HSE06 hybrid DFT predicts that Mg17 Os1 S18 in P4/mmm, tetragonal has a computed band gap with spin-orbit coupling of 0.99 eV. HSE06 hybrid DFT gives Ag1 Cu3 La4 O4 Se4 in P-42m, tetragonal a computed band gap with spin-orbit coupling of 2.40 eV. HSE06 hybrid DFT gives Cd1 Hg35 O38 in P1, triclinic a computed band gap with spin-orbit coupling of 2.50 eV and an energy above competing phases of 34 meV/atom. HSEsol predicts that O48 Sn16 Te1 Ti7 in Cmmm, orthorhombic has a computed band gap with spin-orbit coupling of 1.81 eV, a density of 6.34 g/cm³ and an energy above competing phases of 55 meV/atom. HSEsol predicts that Ag4 Ga3 Mg8 Sb1 Se16 in P-4m2, tetragonal has a computed band gap with spin-orbit coupling of 1.17 eV, a density of 4.48 g/cm³ and an energy above competing phases of 56 meV/atom. HSE06 hybrid DFT gives As4 O31 Pr8 Se1 V4 in P1, triclinic (remark: 4f levels left out) a computed band gap with spin-orbit coupling of 3.48 eV. HSE06+D3 predicts that In7 P8 S32 Tl1 in P-4, tetragonal has a computed band gap with spin-orbit coupling of 2.71 eV, a density of 3.41 g/cm³ and an energy above competing phases of 14 meV/atom. r²SCANh gives Be8 Mg8 P32 Pb1 Sn15 in I-4, tetragonal a computed band gap with spin-orbit coupling of 1.51 eV, a density of 3.78 g/cm³ and an energy above competing phases of 43 meV/atom.